Simulation summary

splitting of surface-bound NH3 into surface-bound NH2 and H on the ruthenium (0001) surface already carrying 1.9 ethylcyclopentadienyl ligands per square nanometer, slab area 1.59 × 10⁻¹⁴ cm² per cell by optB88-vdW//rev-vdW-DF2 (remark: not checked against measurements) -> reaction energy (each species adsorbed separately) -0.28 eV